hexagonal InN(11-20)/cubic SrZrO3(100) | r2SCAN+rVV10 | separation work: 2.53 J/m^2 | shortest interfacial contact distance: 2.15 angstrom | dipole-induced potential shift at the interface: 1.21 eV
Ir(001) on WO3(001) (monoclinic tungsten trioxide structure) | r2SCAN+rVV10 (remark: this method failed a lab check: a work of adhesion's change between two substrates) | ideal work of separation (W_sep): 0.86 J/m^2 | min(W_sep, 2γ_metal): 0.86 J/m^2 | equilibrium contact angle: 139 °
cubic CaS(100)/X1-La2SiO5(10-1) | r2SCAN+rVV10 | separation work: 0.88 J/m^2 | shortest interfacial contact distance: 2.25 angstrom | dipole-induced potential shift at the interface: 0.22 eV
cubic NiAl(110)/hexagonal PrBr3(10-10) | r2SCAN+rVV10 (remark: this method failed a lab check: work of separation) | separation work: 0.18 J/m^2